Computed values

Task: estimate the PBE0-D3(BJ)//ωB97X-D3(BJ) result for the reactant complex of the gas-phase ligand exchange Rh(acac)3 + BH3 → RhH(acac)2 + BH2OC(CH3)(CHC(CH3)(O)) (singlet; acac: acetylacetonate) (remark: not checked against measurements).
Answer: H_rel (298 K, separated reactants as zero) -67.0 kJ/mol

Q: What does PBE0-D3(BJ)//ωB97X-D3(BJ) give for the post-reactive complex in the gas-phase abstraction reaction of TiCl₄ with CH₃ to give TiCl₃ and CH₃Cl (doublet) (remark: not checked against measurements)?
A: The H_rel (298 K, separated reactants as zero) is -38.6 kJ/mol.

Task: estimate the PW6B95-D3(BJ)//ωB97X-D3(BJ) result for the pre-reaction complex of the gas-phase addition MoO₂Br₂ + H₂O → MoO(OH)₂Br₂ (singlet) (remark: not checked against measurements).
Answer: H_rel (298 K, separated reactants as zero) -29.5 kJ/mol

Task: estimate the r²SCAN-D4//ωB97X-D3(BJ) (ωB97X-V for some structures) result for the reactant complex (RC) of the oxidative addition Ru(C₆H₆)(g) + SiH₂Cl₂(g) → RuH(SiHCl₂)(C₆H₆)(g) (triplet) (remark: not checked against measurements).
Answer: H_rel (298 K, separated reactants as zero) -13.5 kJ/mol

Task: estimate the r²SCAN-D4//ωB97X-D3(BJ) result for the product complex of the gas-phase silylation Rh(EtCp)(CO)2 + SiH4 → Rh(SiH3)(CO)2 + EtCpH (singlet; EtCpH: 1-ethylcyclopentadiene) (remark: not checked against measurements).
Answer: H_rel (298 K, separated reactants as zero) 16.2 kJ/mol

Q: What does ωB97M-V//ωB97X-D3(BJ) give for the reactant complex (RC) for the ligand-exchange reaction Ir(CH₂CHCH₂)(CO)₃ + AlCl₃ → IrCl(CO)₃ + Al(CH₂CHCH₂)Cl₂ in the gas phase (singlet) (remark: not checked against measurements)?
A: The H_rel (298 K, separated reactants as zero) is -111.4 kJ/mol.

Q: What does r²SCAN-D4//ωB97X-D3(BJ) give for the exit-channel complex of the gas-phase Al(CH₃)₂Cl + Al(C₂H₅)₃ → Al(C₂H₅)(CH₃)Cl + Al(C₂H₅)₂(CH₃) ligand exchange (singlet) (remark: not checked against measurements)?
A: The H_rel (298 K, separated reactants as zero) is -109.3 kJ/mol.

Task: estimate the PW6B95-D3(BJ)//ωB97X-D3(BJ) result for the reactant complex (RC) for the ligand-exchange reaction WO₂Cl₂ + Zn(C₂H₅)₂ → WO₂(C₂H₅)Cl + Zn(C₂H₅)Cl in the gas phase (singlet) (remark: not checked against measurements).
Answer: H_rel (298 K, separated reactants as zero) -25.5 kJ/mol

Task: estimate the PW6B95-D3(BJ)//ωB97X-D3(BJ) result for the reactant complex of the gas-phase ligand exchange Cu(iPr-amd) + Al(CH3)2Cl → CuCl + Al(iPr-amd)(CH3)2 (singlet; iPr-amd: N,N'-diisopropylacetamidinate) (remark: not checked against measurements).
Answer: H_rel (298 K, separated reactants as zero) -237.8 kJ/mol

Task: estimate the PW6B95-D3(BJ)//ωB97X-D3(BJ) result for the precursor complex for gas-phase conversion of Al(CH₃)₃ and HOSiH₂OSiH₂OH into Al(OSiH₂OSiH₂OH)(CH₃)₂ and CH₄ (singlet; second reactant: a molecular model of a pair of neighbouring silanols; surface modeled: silica) (remark: not checked against measurements).
Answer: H_rel (298 K, separated reactants as zero) -77.6 kJ/mol

Q: What does ωB97M-V//ωB97X-D3(BJ) give for the reactant complex (RC) for the ligand-exchange reaction IrF₆ + Zn(C₂H₅)₂ → Ir(C₂H₅)F₅ + Zn(C₂H₅)F in the gas phase (quartet) (remark: not checked against measurements; strong spin-orbit coupling is left out)?
A: The H_rel (298 K, separated reactants as zero) is -241.1 kJ/mol.

Task: estimate the ωB97M-V//ωB97X-D3(BJ) result for the reactant complex of the gas-phase abstraction Ti(N(CH3)2)3Cp + H → Ti(CH3NCH2)(N(CH3)2)2Cp + H2 (doublet) (remark: not checked against measurements).
Answer: H_rel (298 K, separated reactants as zero) 1.2 kJ/mol

Q: What does PW6B95-D3(BJ)//ωB97X-D3(BJ) give for an intermediate of the gas-phase silylation Rh(acac)(cod) + SiH4 → Rh(SiH3)(cod) + Hacac (singlet, whose only reacting bonds are the old Rh-O and the new Rh-Si; Hacac: acetylacetone (enol), acac: acetylacetonate, cod: 1,5-cyclooctadiene) (remark: not checked against measurements)?
A: The H_rel (298 K, separated reactants as zero) is 24.2 kJ/mol.

Q: What does ωB97M-V//ωB97X-D3(BJ) give for the pre-reaction complex of the gas-phase protolysis ZrCl₄ + H₂O₂ → Zr(OOH)Cl₃ + HCl (singlet) (remark: not checked against measurements)?
A: The H_rel (298 K, separated reactants as zero) is -60.1 kJ/mol.

Task: estimate the PW6B95-D3(BJ)//ωB97X-D3(BJ) result for the reactant complex of the gas-phase protolysis NbCl5 + (CH3)3CNH2 → Nb((CH3)3CNH)Cl4 + HCl (singlet) (remark: not checked against measurements).
Answer: H_rel (298 K, separated reactants as zero) -115.3 kJ/mol

Q: What does r²SCAN-D4//ωB97X-D3(BJ) give for an intermediate of the gas-phase addition MoO2Br2 + BH3 → MoH(O)(BH2O)Br2 (singlet, with both the old and the new bonds) (remark: not checked against measurements)?
A: The H_rel (298 K, separated reactants as zero) is -91.9 kJ/mol.

Task: estimate the r²SCAN-D4//ωB97X-D3(BJ) result for the exit-channel complex of the gas-phase MoO₂Br₂ + AlH₃ → MoH(O)₂Br + AlH₂Br ligand exchange (singlet) (remark: not checked against measurements).
Answer: H_rel (298 K, separated reactants as zero) -143.6 kJ/mol

Task: estimate the r²SCAN-D4//ωB97X-D3(BJ) result for an intermediate formed en route to WH(BH₂O)F₄ in the gas-phase addition reaction between WOF₄ and BH₃ (singlet, with both the old and the new bonds) (remark: not checked against measurements).
Answer: H_rel (298 K, separated reactants as zero) -58.8 kJ/mol

Q: What does PW6B95-D3(BJ)//ωB97X-D3(BJ) give for the reactant complex of the gas-phase protolysis TiCpCl3 + HCOOH → Ti(HCOO)CpCl2 + HCl (singlet) (remark: not checked against measurements)?
A: The H_rel (298 K, separated reactants as zero) is -29.7 kJ/mol.

Task: estimate the r²SCAN-D4//ωB97X-D3(BJ) result for the product complex of the gas-phase protolysis Pt(acac)2 + HI → Pt(acac)I + Hacac (singlet; Hacac: acetylacetone (enol), acac: acetylacetonate) (remark: not checked against measurements).
Answer: H_rel (298 K, separated reactants as zero) -64.8 kJ/mol

Q: What does r²SCAN-D4//ωB97X-D3(BJ) give for the reactant complex of the gas-phase reaction Hf(CH3O)3Cp + B(OH)(OSiH3)2 → Hf(OB(OSiH3)2)(CH3O)2Cp + CH3OH (singlet; second reactant: a molecular model of boron's hydroxyl; surface modeled: silica) (remark: not checked against measurements)?
A: The H_rel (298 K, separated reactants as zero) is -76.0 kJ/mol.

Task: estimate the r²SCAN-D4//ωB97X-D3(BJ) result for an intermediate of the gas-phase ligand exchange NbI5 + BH3 → NbHI4 + BH2I (singlet, with both the old and the new bonds) (remark: not checked against measurements).
Answer: H_rel (298 K, separated reactants as zero) -81.4 kJ/mol

Q: What does PW6B95-D3(BJ)//ωB97X-D3(BJ) give for the reactant complex of the gas-phase oxidative addition Rh(EtCp)(CO) + NH3 → RhH(EtCp)(NH2)(CO) (singlet) (remark: not checked against measurements)?
A: The H_rel (298 K, separated reactants as zero) is -116.7 kJ/mol.

Task: estimate the PW6B95-D3(BJ)//ωB97X-D3(BJ) result for an intermediate complex in the gas-phase conversion of Rh(CH₂CHCH₂)(CO)₂ and Si₂H₆ into Rh(SiH₃)(CO)₂ and SiH₃CH₂CHCH₂ (singlet, whose only reacting bonds are the old Rh-C and the new Rh-Si) (remark: not checked against measurements).
Answer: H_rel (298 K, separated reactants as zero) -53.5 kJ/mol

Task: estimate the PBE0-D3(BJ)//ωB97X-D3(BJ) result for an intermediate of the gas-phase silylation Rh(hfac)(CO)2 + Si2H6 → Rh(SiH3)(CO)2 + SiH3OC(CF3)(CHC(CF3)(O)) (singlet, whose only reacting bonds are the old Rh-O and the new Rh-Si; hfac: hexafluoroacetylacetonate) (remark: not checked against measurements).
Answer: H_rel (298 K, separated reactants as zero) -33.1 kJ/mol

Q: What does PW6B95-D3(BJ)//ωB97X-D3(BJ) give for the reactant complex of the gas-phase oxidative addition NbCp(CO)3 + NH3 → NbH(NH2)Cp(CO)3 (singlet) (remark: not checked against measurements)?
A: The H_rel (298 K, separated reactants as zero) is -114.7 kJ/mol.

Q: What does r²SCAN-D4//ωB97X-D3(BJ) give for the exit-channel complex of the gas-phase GaF₃ + SiH₂Cl₂ → GaClF₂ + SiH₂ClF ligand exchange (singlet) (remark: not checked against measurements)?
A: The H_rel (298 K, separated reactants as zero) is -132.4 kJ/mol.

Task: estimate the PW6B95-D3(BJ)//ωB97X-D3(BJ) result for the product complex of the gas-phase reaction Si(CH3)3(N(CH3)2) + B(OH)(OSiH3)2 → Si(CH3)3(OB(OSiH3)2) + HN(CH3)2 (singlet; second reactant: a molecular model of boron's hydroxyl; surface modeled: silica) (remark: not checked against measurements).
Answer: H_rel (298 K, separated reactants as zero) -113.7 kJ/mol

Q: What does PBE0-D3(BJ)//ωB97X-D3(BJ) give for the reactant complex of the gas-phase reaction HfCpCl3 + SiH(NH2)3 → HfHCl3 + Si(NH2)3(cyclo[CHCHCHCHCH]) (singlet; second reactant: a molecular model of a hydride on nitride; surface modeled: silicon nitride) (remark: not checked against measurements)?
A: The H_rel (298 K, separated reactants as zero) is -66.5 kJ/mol.

Q: What does PW6B95-D3(BJ)//ωB97X-D3(BJ) give for the product complex of the gas-phase protolysis Rh(CH2CHCH2)3 + (CH3)3CNH2 → Rh((CH3)3CNH)(CH2CHCH2)2 + CH3CHCH2 (singlet) (remark: not checked against measurements)?
A: The H_rel (298 K, separated reactants as zero) is 51.5 kJ/mol.

Q: What does PBE0-D3(BJ)//ωB97X-D3(BJ) give for an intermediate in the gas-phase ligand metathesis Ta(CH₃)₃Cl₂ + AlH₃ → TaH(CH₃)₃Cl + AlH₂Cl (singlet, with both the old and the new bonds) (remark: not checked against measurements)?
A: The H_rel (298 K, separated reactants as zero) is -92.5 kJ/mol.

Task: estimate the ωB97M-V//ωB97X-D3(BJ) result for the reactant complex of the gas-phase abstraction MoH2Cp2 + O → MoHCp2 + OH (triplet) (remark: not checked against measurements).
Answer: H_rel (298 K, separated reactants as zero) -116.8 kJ/mol